Task: estimate the optB86b-vdW on r2SCAN geometries result for Zr diffusion by exchange with a vacancy in cubic trimolybdenum silicide (Pm-3n, #223) (replacing molybdenum, with a molybdenum-site vacancy as its partner) (remark: not checked against measurements; activation energies built on it missed their lab check).
Answer: activation energy for migration in three dimensions 3.45 eV and energy of the highest solute–vacancy exchange transition state above the lowest-energy solute–vacancy pair 3.38 eV